Computed values

[DFT-r2SCAN] AlMn₅ [P-3m1, trigonal]: incompressibility = 79 GPa
[DFT-r2SCAN] Zn₄Fe₃ [I4/mmm, tetragonal]: volume = 13.0 Å³/atom